[r2SCAN+rVV10] orthorhombic ordered Sr₀.₂₅Ca₀.₇₅Te (Cmmm, orthorhombic), T/K = 300: cubic-to-harmonic force ratio in percent at classical thermal displacements = 20, 4ph percentage of the scattering rate of heat-carrying modes = 10, Wigner coherence term as a percentage of total κL = 2
[HSE06+SOC] tetragonal Bi₂Sr₄O (I4/mmm, tetragonal), conduction electrons: Seebeck coefficient S at T = 900 K and doping concentration 1e+18 cm⁻³ = -481 μV/K, Seebeck coefficient S at T = 900 K and doping concentration 1e+19 cm⁻³ = -308 μV/K, Seebeck coefficient S at T = 900 K and doping concentration 1e+20 cm⁻³ = -153 μV/K
[r2SCAN+SOC] triclinic ScSeS (P1̄, triclinic), conduction electrons (remark: The undoped crystal's own electrons and holes change the coefficient by 10 μV/K or more up to 10¹⁸ per cm³ at 900 K, and the second set's often at heavier doping and lower temperature too. Those values hang on the gap, and on giving electrons and holes the same relaxation time. r2SCAN usually makes a gap too narrow. HSE06 gives these bands a gap of 1.94 eV): Seebeck coefficient S at T = 900 K and doping concentration 1e+18 cm⁻³ = -717 μV/K, Seebeck coefficient S at T = 900 K and doping concentration 1e+19 cm⁻³ = -531 μV/K, Seebeck coefficient S at T = 900 K and doping concentration 1e+20 cm⁻³ = -332 μV/K, Seebeck coefficient S at T = 900 K and doping concentration 1e+21 cm⁻³ = -130 μV/K
[r2SCAN+rVV10] orthorhombic NbAgCs₂S₄ (Fddd, orthorhombic), T/K = 300: κ_lat = 0.50 W/m-K, κL (isotopically pure) = 0.50 W/m-K, phonon thermal conductivity for a grain size of 100 nm = 0.44 W/m-K, thermal diffusivity α (lattice only) = 0.41 mm²/s, CV = 1.21 MJ/(m³ K), heat-capacity-weighted anharmonic linewidth-to-frequency ratio in percent = 5.9
[HSE06+SOC] chalcopyrite MgSiAs₂ (I4̄2d, tetragonal), hole carriers: maximum S²σ/τ at 300 K = 13 ×10¹⁰ W/(m K² s), maximum S²σ/τ at 600 K = 39 ×10¹⁰ W/(m K² s), maximum S²σ/τ at 900 K = 58 ×10¹⁰ W/(m K² s)
[r2SCAN] trigonal Nb₂C (P3̄m1, trigonal): % change in a per 1% change in cell volume = 0.33, relative change in cell parameter c (%) for a relative volume change of 1% = 0.34
[r2SCAN+rVV10] tetragonal CdHg₂MgS₄ (I4̄2m, tetragonal): √⟨u²⟩ per Cartesian component for Mg at 298 K = 0.127 angstrom, √⟨u²⟩ per Cartesian component for Hg at 298 K = 0.177 angstrom, √⟨u²⟩ per Cartesian component for Cd at 298 K = 0.143 angstrom, √⟨u²⟩ per Cartesian component for S at 298 K = 0.128 angstrom
[r2SCAN] C14 Zn₂Mg: plasma energy ħω_p along a = 5.3 eV, plasma frequency ωp along c = 5.3 eV
[r2SCAN] monoclinic SnSr₂F₈ (C2/m, monoclinic): volume per atom = 16 Å³/atom
[r2SCAN] monoclinic Sn₂Be₂As₃P (C2, monoclinic): largest electro-optic tensor element rij = 1.36 pm/V, (n³r)_max = 51.2 pm/V, largest electro-optic n³r normalised to the permittivity along the field = 3.99 pm/V
[HSE06+SOC] CaGe4O9 (C2), holes (remark: The holes are so heavy that they may hop rather than move in bands, which the calculation assumes): Seebeck coefficient S at T = 900 K and doping concentration 1e+18 cm⁻³ = 877 μV/K, Seebeck coefficient S at T = 900 K and doping concentration 1e+19 cm⁻³ = 679 μV/K, Seebeck coefficient S at T = 900 K and doping concentration 1e+20 cm⁻³ = 481 μV/K, Seebeck coefficient S at T = 900 K and doping concentration 1e+21 cm⁻³ = 282 μV/K
[r2SCAN] rhombohedral Cr₂S₃, T/K = 300: 50% thermal conductivity accumulation frequency = 78 cm-1, 90% thermal conductivity accumulation frequency = 157 cm-1